Calculated properties

[rev-vdW-DF2] Sb in place of one Co atom 0.2 Å below the Al/Co-terminated CoAl(110) surface, Sb relaxes off the site (remark: this method missed its lab check on pure metals): substitution energy ΔE_sub (Sb source: SbH3 gas minus 3/2 H2, Co sink: bulk ferromagnetic Co) = -1.61 eV, segregation energy E_seg with respect to the same type of site at a depth of 4.1 Å (negative if this site is favoured) = -4.70 eV
[rev-vdW-DF2] Ge in place of one Pt atom 1.0 Å below the Si-terminated PtSi(011) surface, axes b < a < c, Ge relaxes off the site (remark: this method missed its lab check on pure metals): Ge-for-Pt substitution energy vs. solid germanium and platinum = 1.59 eV, segregation energy E_seg with respect to the same type of site at a depth of 4.0 Å (negative if this site is favoured) = -1.49 eV
[r²SCAN+rVV10 on rescaled rev-vdW-DF2 geometries] single Al dopant replacing a host atom 3.7 Å under the Rh(100) surface (remark: the same calculation in rev-vdW-DF2 missed its lab check on pure metals): Al-for-Rh substitution energy vs. solid aluminum and rhodium = -1.74 eV
[RPBE on rescaled rev-vdW-DF2 geometries] Si/Ti-terminated C54-TiSi2(131) with one Si atom 2.8 Å below the surface replaced by N, a < b < c setting, N relaxes off-site (remark: the same calculation in rev-vdW-DF2 missed its lab check on pure metals): ΔE for host + NH3(g) → host with N in place of one Si + 3/2 H2(g) + Si(s) = 2.60 eV, segregation energy E_seg with respect to the same type of site at a depth of 4.6 Å (negative if this site is favoured) = -0.38 eV
[rev-vdW-DF2] Nb-substituted RuAl(100) (Al-terminated, one Al → Nb, site depth 2.8 Å) (remark: this method missed its lab check on pure metals): Nb-for-Al substitution energy vs. solid niobium and aluminum = 0.02 eV, segregation energy E_seg with respect to the same type of site at a depth of 5.8 Å (negative if this site is favoured) = 0.20 eV
[r²SCAN+rVV10 on rescaled rev-vdW-DF2 geometries] single P dopant replacing a host atom 3.0 Å under the Ru(10-10) surface (remark: the same calculation in rev-vdW-DF2 missed its lab check on pure metals): ΔE for host + PH3(g) → host with P in place of one Ru + 3/2 H2(g) + Ru(s) = 0.66 eV, segregation energy E_seg with respect to the same type of site at a depth of 4.6 Å (negative if this site is favoured) = 0.20 eV
[RPBE on rescaled rev-vdW-DF2 geometries] I in place of one Rh atom 0.2 Å below the Al/Rh-terminated RhAl(110) surface, I relaxes off the site (remark: the same calculation in rev-vdW-DF2 missed its lab check on pure metals): incorporation energy of I in place of Rh (I supplied by gaseous HI minus ½ H2, displaced atom going to crystalline Rh) = 0.28 eV, segregation energy E_seg with respect to the same type of site at a depth of 4.3 Å (negative if this site is favoured) = -7.03 eV
[r²SCAN+rVV10 on rescaled rev-vdW-DF2 geometries] single Cl-for-Ni substitution (site depth 4.4 Å) in Ni-terminated δ-Ni2Si(100), indices refer to a cell with b < a < c (remark: the same calculation in rev-vdW-DF2 missed its lab check on pure metals; the clean slab may be magnetic; metastable, as a structure with a displaced host atom lies lower): ΔE_sub for μ(Cl) = E(HCl gas) − ½ E(H2 gas) and μ(Ni) = E(FM solid Ni) = 5.48 eV